bare RuAl(110), surface Ru atom (bonded to H, 6 Al and 4 Ru, and to S of the adsorbate; 0.2 Å above the adsorbate-free surface's top heavy atom) beside reacted MeSH (split into CH3S (on Ru) and H (on Ru)), coverage 1.00 per nm²
functional: PBEsol ΔSCF on r²SCAN+rVV10 geometries
remark: its lab check passed, but had no case like this; other products may be lower
Ru 3d5/2 relative binding energy (substrate line set to zero): 0.41 eV